Calculated properties

formula, space group, case, method, total energy per atom referenced to zero strain [meV per atom], mean biaxial stress (tension positive) [GPa]
monoclinic ZrTi3O8 (zirconium titanium oxide), "P2/m, No. 10", +1.5% biaxial strain in the (100) plane, rigid-ion Morse (force field), 5.611, 5.361
orthorhombic disilicon dinitride oxide, "Cmc21, No. 36", -1.2% biaxial strain in the (001) plane, GGA-PBE, 3.833, -3.714